| formula | symmetry | case | method | remark | result |
|---|---|---|---|---|---|
| isolated Mo adatom on C11b-phase MoSi2(110) with Mo/Si termination | - | non-reconstructed surface | PBEsol | the same calculation in r2SCAN missed its lab check on pure metals' adatoms; its lowest form is Mo on Si's site plus Si adatom; this ideal face wouldn't be stable in equilibrium | migration barrier (along [-110]) 1.80 eV; migration barrier counted from the lowest metastable state on its path (along [-110]) 0.33 eV; migration barrier (across [-110]) 1.72 eV; migration barrier counted from the lowest metastable state on its path (across [-110]) 0.24 eV |
| diffusion of the pair of substitutional Al and a vacancy on Ti sites along the Σ3 (111)[1-10] symmetric tilt grain boundary in rock-salt TiN | - | - | RPBE | not checked against measurements | migration barrier (along [1-10]) 3.55 eV; migration barrier (along [11-2]) 3.55 eV; migration barrier in the easiest direction minus the bulk's 0.07 eV; migration barrier in the easiest direction minus the bulk's, plus the segregation energy 0.11 eV |
| ScAl | Pm-3m, no. 221 | vacancy-assisted Mo migration, initial configuration Mo on Sc site plus V(Sc), ground-state pair has Mo shifted to the Al site | optB86b-vdW on r²SCAN geometries | not checked against measurements; the whole cell distorts, so it may depend on the cell's size; activation energies built on it missed their lab check | migration barrier (in all three dimensions) 1.92 eV; top of the highest hop in which the guest moves (above the lowest guest-vacancy pair) 1.94 eV |
| diffusion of the pair of substitutional Ti and a vacancy on Rh sites along the Σ3 (111)[1-10] symmetric tilt grain boundary in CsCl-type RhAl | - | - | PBEsol | not checked against measurements; a path might leave an antisite behind; not relaxed in its magnetic state | migration barrier (along [1-10]) 2.41 eV; migration barrier (along [11-2]) 2.41 eV; migration barrier in the easiest direction minus the bulk's -1.40 eV; migration barrier in the easiest direction minus the bulk's, plus the segregation energy -3.25 eV |
| tantalum disilicide | P6_222, no. 180 | Fe_i diffusion | PBEsol on r²SCAN geometries | not checked against measurements | migration barrier (along [001]) 2.70 eV; migration barrier (in all three dimensions) 2.80 eV; solution energy at the highest saddle (against bulk Fe) 4.13 eV |
| Ni2Si | Pnma | Ca migration by the vacancy mechanism, on Ni's site, paired with a vacancy of Ni, axes b < a < c | optB86b-vdW on r²SCAN geometries | not checked against measurements; an upper bound; activation energies built on it missed their lab check | migration barrier (along [100]) 1.64 eV; upper bound on the migration barrier (in all three dimensions) 1.86 eV |
| Ti2N | P42/mnm | Zr migration by the vacancy mechanism, on Ti's site, paired with a vacancy of Ti | RPBE on r²SCAN geometries | not checked against measurements; activation energies built on it missed their lab check | migration barrier (along [001]) 2.26 eV; upper bound on the migration barrier (in all three dimensions) 2.30 eV; top of the highest hop in which the guest moves (above the lowest guest-vacancy pair) 2.00 eV |
| rhodium silicide | Pnma, no. 62 | vacancy-assisted Cu migration, replacing silicon, paired with a silicon vacancy, b the shortest and c the longest axis | r²SCAN | not checked against measurements; activation energies built on it missed their lab check | migration barrier (along [010]) 0.53 eV; upper bound on the migration barrier (in all three dimensions) 1.69 eV; top of the highest hop in which the guest moves (above the lowest guest-vacancy pair) 0.36 eV |
| titanium silicon carbide | P6_3/mmc, no. 194 | vacancy-assisted Mg migration, Si-site substitutional–vacancy pair, vacancy also on the Si site | optB86b-vdW on r²SCAN geometries | not checked against measurements; activation energies built on it missed their lab check | migration barrier (within the (001) plane) 1.08 eV; top of the highest hop in which the guest moves (above the lowest guest-vacancy pair) 1.08 eV |
| Ru2Al3 | I4/mmm | La migration by the vacancy mechanism, on Al's site, paired with a vacancy of Al | optB86b-vdW on r²SCAN geometries | not checked against measurements; activation energies built on it missed their lab check | migration barrier (within the (001) plane) 2.38 eV; upper bound on the migration barrier (in all three dimensions) 4.29 eV; top of the highest hop in which the guest moves (above the lowest guest-vacancy pair) 2.38 eV |
| iridium oxide | P4_2/mnm, no. 136 | Mo_i diffusion | r²SCAN | not checked against measurements | migration barrier (along [001]) 0.43 eV; migration barrier (in all three dimensions) 1.43 eV; solution energy at the highest saddle (against bulk Mo) 2.49 eV |
| diffusion of the pair of substitutional Cu and a vacancy on Ni sites along the coincidence interface of NiAl(110) with Si-terminated 3C-SiC(111) | - | 10:14 surface unit cells, twist angle 10.9°, in-plane strain in SiC of 1.4% and -0.6% | r²SCAN | this method missed its lab check; an idealized interface; a path might leave an antisite behind | migration barrier (along [1-10]) 3.06 eV; migration barrier in the easiest direction minus the bulk's 0.24 eV; migration barrier in the easiest direction minus the bulk's, plus the segregation energy -0.19 eV |
| titanium diboride | P6/mmm, no. 191 | vacancy-assisted Pt migration, Ti-site substitutional–vacancy pair, vacancy also on the Ti site | r²SCAN | not checked against measurements; activation energies built on it missed their lab check | migration barrier (within the (001) plane) 5.26 eV; upper bound on the migration barrier (in all three dimensions) 8.94 eV; top of the highest hop in which the guest moves (above the lowest guest-vacancy pair) 2.15 eV |
| Mo2C | Pbcn | Sb migration by the interstitial mechanism, axes a < c < b | PBEsol on r²SCAN geometries | not checked against measurements | migration barrier (along [001]) 0.86 eV; migration barrier (in all three dimensions) 2.31 eV; solution energy at the highest saddle (against bulk Sb) 8.23 eV |
| gallium phosphide | - | As_i diffusion, path: the lowest for long-range travel, charge +1 | PBEsol | not checked against measurements | migration barrier 0.66 eV |
| hafnium carbide | Fm-3m, no. 225 | vacancy-assisted In migration, C-site substitutional–vacancy pair, vacancy also on the C site | optB86b-vdW on r²SCAN geometries | not checked against measurements; activation energies built on it missed their lab check | migration barrier (in all three dimensions) 3.63 eV; top of the highest hop in which the guest moves (above the lowest guest-vacancy pair) 2.41 eV |
| titanium disilicide | Cmcm, no. 63 | vacancy-assisted Ag migration, substituting for Ti, with an Ti vacancy partner, cell setting a < c < b | r²SCAN | not checked against measurements; an upper bound; activation energies built on it missed their lab check | migration barrier (along [001]) 4.46 eV; upper bound on the migration barrier (within the (010) plane) 5.33 eV; top of the highest hop in which the guest moves (above the lowest guest-vacancy pair) 3.27 eV |
| TiTaN2 | I41/amd | Au migration by the vacancy mechanism, an ordered alloy, on N's site, paired with a vacancy of N | RPBE on r²SCAN geometries | not checked against measurements; activation energies built on it missed their lab check | migration barrier (along [010]) 2.57 eV; upper bound on the migration barrier (in all three dimensions) 2.66 eV; top of the highest hop in which the guest moves (above the lowest guest-vacancy pair) 2.11 eV |
| interstitial F hopping along the Σ5 (310)[001] symmetric tilt grain boundary in NiAl with the CsCl structure | - | - | PBEsol | not checked against measurements; a path might leave an antisite behind | migration barrier (along [1-30]) 1.39 eV; migration barrier in the easiest direction minus the bulk's 0.46 eV; migration barrier in the easiest direction minus the bulk's, plus the segregation energy -1.72 eV |
| zirconium diboride | P6/mmm, no. 191 | Fe_i diffusion | RPBE on r²SCAN geometries | not checked against measurements | migration barrier (within the (001) plane) 1.39 eV; migration barrier (in all three dimensions) 1.70 eV; energy of the true interstitial above the lowest form, where it takes a host atom's site 0.71 eV; migration barrier as a true interstitial, never resting on a host atom's site 0.68 eV |
| MoN | Pnma | Cr migration by the vacancy mechanism, on Mo's site, paired with a vacancy of Mo, axes b < c < a | optB86b-vdW on r²SCAN geometries | not checked against measurements; the perfect host can distort, which makes this less sure; activation energies built on it missed their lab check | migration barrier (along [010]) 2.46 eV; upper bound on the migration barrier (within the (100) plane) 2.78 eV; upper bound on the migration barrier (in all three dimensions) 3.19 eV; top of the highest hop in which the guest moves (above the lowest guest-vacancy pair) 1.94 eV |
| Ni2Al3 | P-3m1, no. 164 | vacancy-assisted Nb migration, Al-site substitutional–vacancy pair, vacancy also on the Al site | optB86b-vdW on r²SCAN geometries | not checked against measurements; a lower resting form in this method isn't counted; a structure wasn't relaxed in its final electronic state; an upper bound; activation energies built on it missed their lab check | migration barrier (within the (001) plane) 0.75 eV; upper bound on the migration barrier (in all three dimensions) 1.10 eV; top of the highest hop in which the guest moves (above the lowest guest-vacancy pair) 0.75 eV |
| ditantalum nitride | P-31m, no. 162 | vacancy-assisted Zr migration, Ta-site substitutional–vacancy pair, vacancy also on the Ta site | optB86b-vdW on r²SCAN geometries | not checked against measurements; activation energies built on it missed their lab check | migration barrier (within the (001) plane) 3.55 eV; upper bound on the migration barrier (in all three dimensions) 4.22 eV; top of the highest hop in which the guest moves (above the lowest guest-vacancy pair) 3.05 eV |
| Nb4N3 | I4/mmm, no. 139 | Mg_i diffusion | PBEsol on r²SCAN geometries | not checked against measurements | migration barrier (within the (001) plane) 2.66 eV; migration barrier (in all three dimensions) 3.39 eV; solution energy at the highest saddle (against bulk Mg) 9.44 eV |
| Ti2AlN | P6_3/mmc, no. 194 | vacancy-assisted Ga migration, Al-site substitutional–vacancy pair, vacancy also on the Al site | PBEsol on r²SCAN geometries | not checked against measurements; activation energies built on it missed their lab check | migration barrier (within the (001) plane) 0.76 eV; top of the highest hop in which the guest moves (above the lowest guest-vacancy pair) 0.67 eV |
| diffusion of the interstitial O in bulk RuAl | - | - | RPBE | the same calculation in r2SCAN missed its lab check | migration barrier 1.26 eV |
| diffusion of the interstitial O along the coincidence interface of Al3Sc(111) with Ru(0001) | - | coincidence lattice with 3:13 surface cells, θ = 16.1°, ε(Ru) = 2.7%, 2.7% | r²SCAN | this method missed its lab check; an idealized interface | migration barrier (along [10-1]) 0.57 eV; migration barrier (along [-12-1]) 0.57 eV; migration barrier in the easiest direction minus the bulk's -0.02 eV; migration barrier in the easiest direction minus the bulk's, plus the segregation energy -0.59 eV |
| Ti2AlC | P6_3/mmc, no. 194 | Rh_i diffusion | optB86b-vdW on r²SCAN geometries | not checked against measurements | migration barrier (within the (001) plane) 0.51 eV; upper bound on the migration barrier (in all three dimensions) 7.74 eV; solution energy at the highest saddle (against bulk Rh) 0.34 eV |
| bixbyite yttrium oxide | - | migration of the Sc_Y–V_Y pair, path: the lowest for long-range travel, charge -3 | r²SCAN | not checked against measurements | migration barrier 2.72 eV |
| palladium silicide | P-62m, no. 189 | Pt_i diffusion | optB86b-vdW on r²SCAN geometries | not checked against measurements; the whole cell distorts, so it may depend on the cell's size | migration barrier (in all three dimensions) 1.60 eV; solution energy at the highest saddle (against bulk Pt) 1.93 eV; migration barrier as a true interstitial, never resting on a host atom's site 2.34 eV |
| ditungsten nitride | I4_1/amd, no. 141 | Pd_i diffusion | optB86b-vdW on r²SCAN geometries | not checked against measurements; the host's order may not be its lowest; a lower, disordered structure isn't counted | migration barrier (within the (001) plane) 2.37 eV; migration barrier (in all three dimensions) 2.58 eV; solution energy at the highest saddle (against bulk Pd) 7.51 eV |
| Ta2AlC | P6_3/mmc, no. 194 | In_i diffusion | optB86b-vdW on r²SCAN geometries | not checked against measurements; may be too low, as another hop didn't converge | migration barrier (within the (001) plane) 0.14 eV; upper bound on the migration barrier (in all three dimensions) 8.67 eV; solution energy at the highest saddle (against bulk In) 2.92 eV |